Computed values

Calculations on an O atom (bonded to 1 In and 2 Ga; to 2 In and 2 Ga without the defect; 2.71 Å from the defect) at an O vacancy holding one H (charge -1; as H on metal; the missing O was bonded to 2 In and 2 Ga; nearest metals Ga at 2.1 Å, In at 2.4 Å, Ga at 2.4 Å, In at 2.8 Å and In at 3.2 Å) in amorphous InGaZnO4 (cooled at 270 K/ps) with r2SCAN (remark: not checked against measurements; a learned potential made the glass; it may ionize in a larger cell; metals trap two of the electrons, and in HSE06 such forms are almost never as stable as charge +1; includes a lasting rearrangement of the glass; without the cell's charged background, about 0.2 eV higher per unit of positive charge; with the core hole its sign may differ) yield an initial-state O 1s core-level binding energy shift relative to the O average in the defect-free film of -0.48 eV and an initial-state chemical shift of the O 1s XPS binding energy from the same atom's defect-free value of -0.62 eV.
Calculations on an O atom (bonded to 2 In and 2 Ga; 3.13 Å from the defect) at an O vacancy (charge +2; the missing O was bonded to 2 In, 1 Ga and 1 Zn; nearest metals In at 2.1 Å, Zn at 2.4 Å, Ga at 2.4 Å, In at 2.7 Å and In at 3.5 Å) in amorphous In-Ga-Zn oxide (In:Ga:Zn = 2:1:1) with r2SCAN (remark: not checked against measurements; a learned potential made the glass; the structure isn't a minimum in HSE06; without the cell's charged background, about 0.2 eV higher per unit of positive charge; with the core hole its sign may differ) yield an initial-state O 1s core-level binding energy shift relative to the O average in the defect-free film of 0.44 eV and an initial-state chemical shift of the O 1s XPS binding energy from the same atom's defect-free value of 0.12 eV.